DFT results

Crystal	Symmetry	Theory	Result
(ClO₂)BF₄	#9	r2SCAN+rVV10	mean atoms-in-molecules (AIM) charge on B 2.52 e; mean atoms-in-molecules (AIM) charge on Cl 2.46 e; mean atoms-in-molecules (AIM) charge on O -0.85 e; mean atoms-in-molecules (AIM) charge on F -0.82 e
NaMg₂V₃O₁₀	#2	DFT-r2SCAN	mean atoms-in-molecules (AIM) charge on Na 0.91 e; mean atoms-in-molecules (AIM) charge on Mg 1.78 e; mean atoms-in-molecules (AIM) charge on V 2.28 e; mean atoms-in-molecules (AIM) charge on O -1.13 e
Zr4MnPd	P4/mcc	DFT-r2SCAN	mean atoms-in-molecules (AIM) charge on Zr 0.75 e; mean atoms-in-molecules (AIM) charge on Mn -1.42 e; mean atoms-in-molecules (AIM) charge on Pd -1.58 e
La₁₂Ga₅Al	#71	DFT-r2SCAN	mean atoms-in-molecules (AIM) charge on La 0.83 e; mean atoms-in-molecules (AIM) charge on Ga -1.60 e; mean atoms-in-molecules (AIM) charge on Al -1.99 e
Ca₂Zn₂Sn	#71	DFT-r2SCAN	mean atoms-in-molecules (AIM) charge on Ca 1.34 e; mean atoms-in-molecules (AIM) charge on Zn -0.76 e; mean atoms-in-molecules (AIM) charge on Sn -1.17 e
Pd₆Ag₂P	#225	DFT-r2SCAN	mean atoms-in-molecules (AIM) charge on Pd -0.13 e; mean atoms-in-molecules (AIM) charge on Ag 0.17 e; mean atoms-in-molecules (AIM) charge on P 0.45 e
C₁₆H₁₆FNO₃	#4	r2SCAN+rVV10	mean atoms-in-molecules (AIM) charge on C 0.28 e; mean atoms-in-molecules (AIM) charge on H 0.06 e; mean atoms-in-molecules (AIM) charge on O -1.15 e; mean atoms-in-molecules (AIM) charge on N -1.30 e; mean atoms-in-molecules (AIM) charge on F -0.70 e
Ca₃Rh₂Pt₂Ge₄	#71	DFT-r2SCAN	mean atoms-in-molecules (AIM) charge on Ca 1.45 e; mean atoms-in-molecules (AIM) charge on Rh -0.63 e; mean atoms-in-molecules (AIM) charge on Pt -1.34 e; mean atoms-in-molecules (AIM) charge on Ge -0.10 e